First-principles data

Fe2O5Pd in C2/c, no. 15 by r2SCAN+U -> calculated direct band gap deformation potential ∂E_g,dir/∂ln V -2.23 eV, slope of ln(magnetic moment) vs. ln(volume) 0.12, bulk modulus B 197 GPa
double perovskite strontium yttrium ruthenate by r2SCAN -> separation of the two highest valence bands in the VBM spin channel 0.15 eV
CuPt2Rh in I4/mmm, no. 139 by r2SCAN -> absorption cross section per unit volume of a small sphere in water from 400 to 700 nm 10 μm²/μm³, absorption cross section per unit volume of a small sphere in water from 700 to 1350 nm 2.2 μm²/μm³
BaCoP in Cmce, no. 64 by r2SCAN -> ⟨μ_spin(Co)⟩ including induced moments 0.78 μ_B
AuBa6IrPt2 in R3, no. 146 by r2SCAN -> calculated band gap 0.00 eV
Chevrel-phase Mo6S8Tb by r2SCAN -> wavelength of the dip in R(λ) 460 nm, reflectance R(λ_dip) 40 %
BaCo4LaP4 in P4/mmm, no. 123 by r2SCAN -> V_zz(Ba) -10.8 ×10²¹ V/m², η_Q(Ba) 0.00, magnitude of e²qQ/h at the Ba site 61.9 MHz, highest Ba NQR frequency 30.9 MHz, V_zz(La) -2.67 ×10²¹ V/m², η_Q(La) 0.00
BaSn6Sr2 in P6/mmm, no. 191 by r2SCAN -> calculated band gap 0.00 eV
Cu2Mg4Pt in R-3m, no. 166 by r2SCAN -> (ρλ)_max (worst transport axis) 14.3 ×10⁻¹⁶ Ω m²
CuGd2O14S2Te2 in P-1, no. 2 by r2SCAN -> formation energy from the elements -1.96 eV/atom
Cu6Ge2La in P4/mmm, no. 123 by r2SCAN -> V_zz(La) 2.31 ×10²¹ V/m², η_Q(La) 0.00, magnitude of e²qQ/h at the La site 11.5 MHz, highest La NQR frequency 2.46 MHz, V_zz(Ge) 9.58 ×10²¹ V/m², η_Q(Ge) 0.00
Ca2O7SrTi2 in I4/mmm, no. 139 by r2SCAN shifted to the HSE06 gap -> ordinary refractive index at 589 nm 2.17, refractive index n in the crystallographic c direction at λ = 589 nm 2.22
CaPt2Sc in P4/mmm, no. 123 by r2SCAN -> absorption cross section per unit volume of a small sphere in water from 400 to 700 nm 35 μm²/μm³, absorption cross section per unit volume of a small sphere in water from 700 to 1350 nm 4.5 μm²/μm³
C3NO2Ti6 in C2/m, no. 12 by r2SCAN -> reflectivity at 450 nm 25 %, reflectivity at 550 nm 33 %, reflectivity at 633 nm 57 %, reflectivity at 650 nm 61 %
CoNi2V in Amm2, no. 38 by r2SCAN -> Drude plasma energy ħΩ_p 1.94 eV, Fermi velocity v_F (rms) 1.50 ×10⁵ m/s, ρ_0λ product 21.6 ×10⁻¹⁶ Ω m², lowest Drude plasma frequency 1.63 eV, ħω_p (max) 2.17 eV, electrical resistivity times electron mean free path (ρ·λ) for transport along the best axis 17.7 ×10⁻¹⁶ Ω m²
MoN4Sc3 in P2/c, no. 13 by r2SCAN -> V_zz(Mo) 2.93 ×10²¹ V/m², η_Q(Mo) 0.25, magnitude of e²qQ/h at the Mo site 1.56 MHz, highest Mo NQR frequency 0.462 MHz